{"formula": "strontium tin oxide (Sr3Sn2O7)", "sg": "Cmcm, #63", "case": "scandium-on-strontium substitution (Sc_{Sr}) (5-fold site), sublattice concentration 1/6", "xc": "r2SCAN", "computed widest gap in the density of states around E_F [eV]": 2.855, "computed HOMO-LUMO gap [eV]": 0.000}
{"formula": "SnGeSiO6", "sg": "P312, #149", "xc": "LAK", "computed widest gap in the density of states around E_F [eV]": 3.307, "computed HOMO-LUMO gap [eV]": 3.307}
{"formula": "tin platinum sulfide (SnPt4S10)", "sg": "C2/m, #12", "case": "neutral vacancy on the sulfur sublattice (V_{S}) (site 4 of 5), 30 atoms per supercell", "xc": "LDA (VWN)", "computed widest gap in the density of states around E_F [eV]": 0.492, "computed HOMO-LUMO gap [eV]": 0.492}
{"formula": "W2SeTe3", "sg": "P-6m2, #187", "xc": "HSE06", "computed widest gap in the density of states around E_F [eV]": 0.656, "computed HOMO-LUMO gap [eV]": 0.656}